ordered Mg0.2Cd0.6Hg0.2O in P1 was studied in HSE06 (remark: doubtful: the cell and its end members may not have kept one structure), where its energy of mixing from MgCd4O5 and MgHg4O5 in the I-4 structure equals -3.854 meV/atom.